Q: What does r2SCAN meta-GGA give for monoclinic La₅Ge₅Si₂ (space group C2/m)?
A: The electronic DOS at the Fermi energy is 0.44 per eV per atom.

Task: estimate the r2SCAN meta-GGA result for orthorhombic intermetallic Sc₃CoRu₂ (space group Cmmm).
Answer: formation energy from the elements -0.48 eV per atom

Task: estimate the r2SCAN meta-GGA result for Mg15Ti (space group P-6m2).
Answer: Mg–Ti nearest-neighbor distance 3.08 Å and minimum Mg–Mg interatomic distance 3.10 Å

Q: What does r2SCAN+U give for tetragonal barium holmium copper oxide (Ba₂HoCu₃O₆) (space group P4/mmm)?
A: The Cu–O nearest-neighbor distance is 1.81 Å, the Ho–O nearest-neighbor distance is 2.39 Å and the Ba–O nearest-neighbor distance is 2.77 Å.